DFT results

HSE06 predicts that rhombohedral GaAl4CuO8 [R3m, rhombohedral] has a computed band gap of 2.29 eV.
r2SCAN gives InGa5As6 [P31m] (+3% uniaxial strain along [11-20], other dimensions held) a lowest zone-centre optic mode frequency (negative when imaginary) of 56.72 cm-1.
WC predicts that tetragonal Ni4Mn3Co [P4/mmm, tetragonal] (remark: not the ground state) has a D(E) averaged from about 0.2 eV below to about 0.2 eV above EF of 1.293 states/eV per atom, a spin polarisation near the Fermi level of 13.81 % and a maximum local spin moment of 1.843 μB.
PET-MAD-S 1.6 (machine-learned potential) gives orthorhombic In5PAs2Sb2 [Imm2, orthorhombic] a formation enthalpy of -0.30 eV atom⁻¹.
PBEsol gives D03 GaFe3 [Fm-3m, cubic] (at 6 GPa) a lowest zone-centre optic mode frequency (negative when imaginary) of 226.5 cm-1.
HSE06 gives orthorhombic AlZn2PdLa [Imm2, orthorhombic] a D(E) averaged from about 0.2 eV below to about 0.2 eV above EF of 0.598 states/eV per atom, a Hill shear modulus of 24.99 GPa, an aggregate Young's modulus Y (VRH) of 67.80 GPa, a Poisson's ratio (Hill) of 0.357, an aggregate compressional wave velocity VP of 4.106 km s⁻¹ and an isotropic aggregate VS of 1.938 km s⁻¹.
PBEsol gives rhombohedral Sc2SeS [R3m, rhombohedral] a lowest zone-centre optic mode frequency (negative when imaginary) of 170.6 cm-1.
r2SCAN gives monoclinic Sn3CaBaO8 [Cm, monoclinic] a harmonic mean of the directional hole effective masses of 2.636 m0.
SCAN+rVV10 gives tetragonal Mg4S2SeTe [P4mm, tetragonal] a formation enthalpy of -1.38 eV atom⁻¹.
vdW-DF predicts that monoclinic Fe2Ni3Co [P2/m, monoclinic] has a D(E) averaged from about 0.2 eV below to about 0.2 eV above EF of 0.729 states/eV per atom, a spin polarisation near the Fermi level of -57.70 % and a maximum local spin moment of 2.628 μB.
r2SCAN+SOC gives rhombohedral Sn3S5Se [R3, rhombohedral] a computed minimum direct energy gap of 1.693 eV.
BEEF-vdW gives tetragonal CuCaAsN [P4/nmm, tetragonal] a mean atomic volume of 16.5 Å3/atom.